formula & space group & case & functional & remark & result \\
\hline
TaSi$_{2}$ & P6$_{2}$22 & C interstitial ($\mathrm{C_{i}}$) & DFT (PBEsol) & not checked against measurements & relative formation energy of C (most stable site = 0) under extreme Ta-rich conditions, at which a native defect forms at no energy cost 1.25 eV; relative formation energy of C (most stable site = 0) under extreme Si-rich conditions, at which a native defect forms at no energy cost 1.00 eV; relative formation energy of C (most stable site = 0) at chemical potentials midway between the two limits 0.21 eV \\
adsorbate-free Ir(111) & - & N atom (bonded to 3 C, and to Ir of the surface) of intact adsorbed NMe3, coverage 0.98 per nm² & PBEsol ΔSCF on r2SCAN+rVV10 geometries & not checked against measurements & core-level N 1s binding-energy shift (relative to N bonded to 3 C in gaseous NMe3, after adding the adsorbate-free surface's work function) 0.86 eV \\